Compound	Case	Method	Remark	Result
the aqueous oxidation of the Si-H bond of Si(SiH3)3-H (a cluster model of silicon) by ClO⁻	3 further explicit waters, etchant at 1 mol/L, an alternative to the lowest path found, one-step oxidation	ωB97M-V/C-PCM//B3LYP-D4	this method missed its lab check	Gibbs energy barrier at 25 °C (largest rise from the reactants or any minimum reached first) 98.0 kJ/mol
ZrO₂:Ca (Pca2₁, 3.12% cation-site substitution, 1.56% of O sites vacant for charge balance)	(001) film, -2% biaxial strain, one Zr₃₁CaO₆₃ SQS, lowest-barrier unconstrained switching path found, 32 f.u.	r²SCAN	not checked against measurements	switching barrier 27.0 meV per formula unit